Calculated properties

formula  symmetry  case  method  remark  result
BaPtSb  P-6m2  (11-20) surface plane, film 4.5 angstroms in thickness  DFT (PBE)  -  electron work function 3.39 eV
molybdite (molybdenum trioxide)  -  two-dimensional (2D) nanosheet, layer number N = 1  vdW-DF2  -  energy of cleavage 0.39 J/m2
YCl  -  Te substituting for Cl in a sheet, 1 in 18  DFT (PBEsol)  doubtful  electron work function 4.58 eV
AuCuI2  P3m1  (11-20) surface plane, film 8.9 angstroms in thickness  DFT (PBE)  -  electron affinity 3.38 eV